wurtzite GaN in P6_3mc, Mn–vacancy complex (Mn_Ga–V_Ga), charge -3, spin 2, about Cs symmetry, nucleus: Ga with 4 N at 1.85 to 1.99 Å, 3.11 Å from the atom with the most spin, mean of 2 alike; DFT-HSE06 (remark: may be spin-contaminated); ⁶⁹Ga nuclear quadrupole coupling eQV_zz/h -32.9 MHz; quadrupolar asymmetry parameter η_Q 0.27; net spin within the atom's Voronoi cell 0.008 electrons; atomic s spin population ρ_s (PAW sphere) 0.002 electrons; spin-up minus spin-down p occupation in the atom's PAW sphere 0.003 electrons; d-projected spin magnetization within the atom's PAW sphere 0.002 electrons
β-Ga2O3 in C2/m, Ca–Zn complex (Ca_Ga–Zn_Ga), charge -1, spin 1/2, on the Ga site with 4 O at a mean 1.84 Å and the Ga site with 6 O at a mean 2.00 Å, about C1 symmetry, nucleus: Ga with 4 O at 1.81 to 1.86 Å, 1.86 Å from the atom with the most spin; DD-PBE0 on HSE06 geometries; ⁶⁹Ga nuclear quadrupole coupling eQV_zz/h 29.5 MHz; net spin within the atom's Voronoi cell -0.005 electrons